Q: What does HSE06 on r²SCAN geometries give for interstitial Li at the B core of the 90° Shockley partial in AsB (F$\bar{4}$3m) (Burgers vector 1/6⟨112⟩, line along ⟨110⟩, glide plane (111), core structure: glide set, with the double-period reconstruction, one defect per 13.5 Å of line) (remark: the same calculation in r2SCAN missed its lab check in Si; includes the potential of a charged line, which depends on the cell)?
A: The segregation energy to the dislocation with E$_F$ at VBM + 0.13 eV, sign chosen so that positive means attraction is 1.03 eV and the segregation energy to the dislocation with E$_F$ at VBM + 0.98 eV, sign chosen so that positive means attraction is 1.03 eV.

Task: estimate the HSE06 on r²SCAN geometries result for an O atom (bonded to 2 Ga and 1 Zn at 1.83 to 2.11 Å) in amorphous gallium zinc oxide with an atomic Ga:Zn ratio of 1:2 (defect-free quenched configuration #5) (remark: such values missed their lab check; a learned potential made the glass).
Answer: ¹⁷O NMR quadrupolar coupling parameter C_Q 4.86 MHz

Task: estimate the RPBE on r²SCAN geometries result for V migration by the interstitial mechanism in TaB2 (P6/mmm) (remark: not checked against measurements).
Answer: barrier to migration parallel to the (001) plane 2.29 eV, E$_m$ (3D) 2.37 eV, solution energy at the highest saddle point, relative to bulk V 9.62 eV, E$_{int}$ − E$_{min}$, with E$_{int}$ for the true interstitial and E$_{min}$ for the lowest-energy form, on a host site 1.70 eV and migration barrier for purely interstitial diffusion, without occupying a host lattice site 0.59 eV

Task: estimate the r²SCAN on HSE06 geometries result for N on O's site next to a vacancy of Mg in MgO (Fm-3m) (charge +1, spin 1, about Cs symmetry, nucleus: Mg with 5 O at 1.94 to 2.16 Å and 1 N at 2.17 Å, 2.17 Å from the atom with the most spin) (remark: the isotropic part lacks core polarization).
Answer: ²⁵Mg isotropic hyperfine coupling constant 0.86 MHz and ²⁵Mg axial hyperfine parameter b (A∥ = a + 2b) -0.51 MHz

Q: What does r²SCAN+rVV10//rev-vdW-DF2 give for the dissociation of adsorbed COH into adsorbed CO and adsorbed H on the Si-terminated (021) surface of ZrSi$_2$ (c < a < b setting) (remark: not checked against measurements)?
A: The energy change of the surface reaction, each species adsorbed on its own is -0.81 eV.

Q: What does RPBE//rev-vdW-DF2 give for the reaction CH2CH2I* → CH2CHI* + H* on Pt(111) (remark: not checked against measurements)?
A: The energy change of the surface reaction, each species adsorbed on its own is -0.04 eV.

Task: estimate the LDA result for polar Pca2₁ ZrO$_2$ with cation-site fractions of 3.12% Ba and 3.12% Mo (unstressed, one Zr$_{30}$BaMoO$_{64}$ SQS, uniform polarization inversion, polar → tetragonal → reversed polar) (remark: not checked against measurements).
Answer: energy barrier for polarization reversal 28.9 meV per formula unit, total energy change on polarization reversal with the dopant configuration frozen -12.5 meV per formula unit and switched charge density along c divided by two (P$_s$) 55.6 μC/cm²

Task: estimate the rev-vdW-DF2 result for the band of the O-H stretch of hydrogen-bonded OH bonded to Si (the lower in wavenumber of 2 such; one mode per cell) at the reacting site before the step In-O-H* + HfCl4 → In-O-HfCl3* + HCl (earlier: InMe3 binds at O-H and loses Me as CH4, then H2O replaces the grafted group's Me with OH, releasing CH4 (twice)) on low-cristobalite SiO$_2$(101) (single-silanol coverage: 4.9 nm⁻²) (lateral cell size 1.6 nm²) (remark: such values missed their lab check in r2SCAN+rVV10).
Answer: ω$_{harm}$ 3215 cm^-1

Q: What does HSE06 on r²SCAN geometries give for a recoiling O atom in GaInO$_4$Zn (layered Ga/Zn-ordered phase, axes b < a < c, first shell 2 Ga and 2 Zn, N = 182, 0 K, initial velocity along [0.08 1 0.03], 40° from the nearest neighbour bond, O atom 3.2 Å along the track at 0.6 Å impact parameter, one trajectory, recoil energy 17.2 eV) (remark: not checked against measurements; may be off, as a trajectory didn't conserve energy well; may depend on the k-points and the cell's size)?
A: The max. PE over trajectory frames (perfect lattice taken as zero) is 13.60 eV.

Task: estimate the HSE result for a vacant O site next to a C substitutional on N (Va$_\text{O}$–C$_\text{N}$) in N$_2$OSi$_2$ (Cmc2$_1$) (lowest-energy configuration for each charge state) (remark: not checked against measurements).
Answer: ΔV$_{rel}$ (q = +1, E$_F$ = E$_V$) 9.7 Å³, relaxation volume for q = +1, E$_F$ at the CBM 19.0 Å³, change in formation energy per unit tensile biaxial strain in the (001) plane for charge state +1 with the Fermi level at the valence band maximum -102 meV/% and dE_f/dε (uniaxial stress ∥ [100], tensile ε > 0, q = +1, E$_F$ = E$_{VBM}$) 52 meV/%

Q: What does rev-vdW-DF2 give for CH$_3$ on (211)-oriented rhodium with a preadsorbed MeCp density of 1.7 × 10¹⁴ cm⁻² (simulation cell of 1.78 nm² in the surface plane) (remark: the layer has a lower arrangement that the search missed)?
A: The net charge of the adsorbed species by Bader analysis is -0.23 e, the work-function difference between the surface with and without the adsorbate is -0.07 eV and the upper end of the adsorbate's harmonic vibrational spectrum is 3000 cm^-1.

Task: estimate the ωB97M(2) with measured sublimation enthalpies and rev-vdW-DF2's formation energy of the solid result for the reaction Ni(tmeda)Cl2(g) + 3 SiH3N(CH3)2(g) → NiSi2(s) + tmeda(g) + 3 CH3NCH2(g) + SiCl2(g) + 6 H2(g) (tmeda: tetramethylethylenediamine) (remark: the same calculation in ωB97M-V missed its lab check).
Answer: 298 K reaction enthalpy 4.25 eV